formula  space group  method  result
MgScSn4  I4/mcm  r²SCAN  electric field gradient Vzz at Sc -1.88 ×10²¹ V/m²; asymmetry parameter η of the Sc EFG tensor 0.00; abs(CQ) for Sc 10.0 MHz; highest ν_NQR(Sc) 2.15 MHz; electric field gradient Vzz at Mg -0.43 ×10²¹ V/m²; asymmetry parameter η of the Mg EFG tensor 0.00
Cu3PuSe3  R-3  r²SCAN  electric field gradient Vzz at Cu -1.04 ×10²¹ V/m²; asymmetry parameter η of the Cu EFG tensor 0.68; abs(CQ) for Cu 5.56 MHz; highest ν_NQR(Cu) 2.98 MHz; electric field gradient Vzz at Se 2.75 ×10²¹ V/m²; asymmetry parameter η of the Se EFG tensor 0.46
NaPmS2  R-3m  r²SCAN  electric field gradient Vzz at Na -0.044 ×10²¹ V/m²; asymmetry parameter η of the Na EFG tensor 0.00; abs(CQ) for Na 0.110 MHz; highest ν_NQR(Na) 0.055 MHz; electric field gradient Vzz at S -0.044 ×10²¹ V/m²; asymmetry parameter η of the S EFG tensor 0.00
Bi3RhTe  P21/m  r2SCAN+rVV10  electric field gradient Vzz at Rh -2.42 ×10²¹ V/m²; asymmetry parameter η of the Rh EFG tensor 0.88; electric field gradient Vzz at Te -39.4 ×10²¹ V/m²; asymmetry parameter η of the Te EFG tensor 0.60
YCu9Si2  I41/amd  r²SCAN  electric field gradient Vzz at Y 1.11 ×10²¹ V/m²; asymmetry parameter η of the Y EFG tensor 0.00; electric field gradient Vzz at Si 2.76 ×10²¹ V/m²; asymmetry parameter η of the Si EFG tensor 0.01
Hf4PdTi  P4/mmm  r²SCAN  electric field gradient Vzz at Ti -0.18 ×10²¹ V/m²; asymmetry parameter η of the Ti EFG tensor 0.00; abs(CQ) for Ti 1.06 MHz; highest ν_NQR(Ti) 0.227 MHz; electric field gradient Vzz at Pd -5.47 ×10²¹ V/m²; asymmetry parameter η of the Pd EFG tensor 0.00
Cl6CrCsZn  P312  r2SCAN+U+rVV10  electric field gradient Vzz at Cs -9.43 ×10²¹ V/m²; asymmetry parameter η of the Cs EFG tensor 0.00; abs(CQ) for Cs 0.782 MHz; highest ν_NQR(Cs) 0.168 MHz; electric field gradient Vzz at Zn 0.42 ×10²¹ V/m²; asymmetry parameter η of the Zn EFG tensor 0.02
AgCu2PS4  Pmn21  r²SCAN  electric field gradient Vzz at Ag 4.09 ×10²¹ V/m²; asymmetry parameter η of the Ag EFG tensor 0.18; electric field gradient Vzz at Cu 2.32 ×10²¹ V/m²; asymmetry parameter η of the Cu EFG tensor 0.80; abs(CQ) for Cu 12.4 MHz; highest ν_NQR(Cu) 6.81 MHz